r²SCAN+rVV10 predicts that MnSbSe4 (C2/m) (at 300 K) has a median mean free path of heat carriers of 44 nm, a median group velocity vg of the heat carriers of 2.2 km s⁻¹ and a median phonon scattering time for heat-carrying modes of 17 ps.
r2SCAN gives BaAl2SiS6 (P1) (remark: signs depend on the cell's orientation) a piezoelectric strain constant d21 of 2.8 pC/N, a piezoelectric strain constant d22 of -2.4 pC/N, a piezoelectric strain constant d23 of -1.6 pC/N, a piezoelectric strain constant d24 of -3.0 pC/N, a piezoelectric strain constant d25 of -8.2 pC/N and a piezoelectric strain constant d26 of 0.2 pC/N.
r²SCAN+rVV10 gives CaAg2Te2 (P-3m1) a specific isochoric heat capacity cv at T = 298 K of 0.239 J g⁻¹ K⁻¹.
r2SCAN predicts that La2N2Se (C2/c) has a formation energy from the elements of -1.7 eV per atom.
r2SCAN predicts that Ba3Sc2TeO9 (P6_3mc) (remark: without LO-TO splitting) has a highest Γ-point phonon frequency of 801 1/cm.
r²SCAN+SOC predicts that p-type carriers in SnNS (P2_1/c) has a maximum power factor divided by relaxation time at 300 K of 23 ×10¹⁰ W/(m K² s), a maximum power factor divided by relaxation time at 600 K of 47 ×10¹⁰ W/(m K² s) and a maximum power factor divided by relaxation time at 900 K of 70 ×10¹⁰ W/(m K² s).
r²SCAN+rVV10 gives 1T-Ta2CS2 a (s11 + s12) at T = 0 K of 2.84 1/TPa, an elastic compliance S13 at 0 K of -0.68 1/TPa and an elastic compliance S33 at 0 K of 15.5 1/TPa.
HSE06 gives Zr 3d5/2 core electrons in Gd4Zr3O12 (P-1) a binding energy relative to the valence band maximum of 177.77 eV.
r²SCAN+rVV10 predicts that Bi2Sn3Se6 (R-3m) has a Bi-projected mean phonon frequency of 71 1/cm, a Sn-projected mean phonon frequency of 77 1/cm and a Se-projected mean phonon frequency of 113 1/cm.
r²SCAN+rVV10 and r²SCAN predicts that ZnInAlTe2Se2 (P1) (remark: signs depend on the cell's orientation) has a piezoelectric strain constant d11 of 1.8 pC/N, a piezoelectric strain constant d12 of -0.5 pC/N, a piezoelectric strain constant d13 of -1.1 pC/N, a piezoelectric strain constant d14 of -4.2 pC/N, a piezoelectric strain constant d15 of 0.6 pC/N and a piezoelectric strain constant d16 of 0.2 pC/N.
r2SCAN gives LiBiF4 (I41/a) an orientationally averaged static dielectric constant ε(0) of 16.0, an average polar optical phonon (POP) energy of 52 meV and a mean phonon frequency of 31 meV.
r2SCAN predicts that Rb3TlIn2O6 (C2/m) has a Rb-projected mean phonon frequency of 105 1/cm, a Tl-projected mean phonon frequency of 110 1/cm, an In-projected mean phonon frequency of 160 1/cm and an O-projected mean phonon frequency of 354 1/cm.
r²SCAN+rVV10 predicts that La4N2Te2Se (C2/m) has a La-projected mean phonon frequency of 120 1/cm, a N-projected mean phonon frequency of 403 1/cm, a Te-projected mean phonon frequency of 86 1/cm and a Se-projected mean phonon frequency of 138 1/cm.
r2SCAN gives Cu2InAlSe3S (P1) (remark: signs depend on the cell's orientation) a d32 coefficient for second-harmonic generation of -28.3 pm/V, a d31 coefficient for second-harmonic generation of 18.9 pm/V, a d14 coefficient for second-harmonic generation of 12.4 pm/V, a d13 coefficient for second-harmonic generation of 12.4 pm/V, a d11 coefficient for second-harmonic generation of 11.9 pm/V and a d12 coefficient for second-harmonic generation of 4.03 pm/V.
r2SCAN predicts that ordered W0.75Mo0.25 (I4/mmm) has a Tc assuming an effective Coulomb repulsion μ* of 0.10 of 0.00 K and a Tc assuming an effective Coulomb repulsion μ* of 0.16 of 0.00 K.
r2SCAN predicts that Ti3O3N2 (Cmc2_1) has an average on-site force constant of Ti of 312 N/m, an average on-site force constant of O of 215 N/m and an average on-site force constant of N of 262 N/m.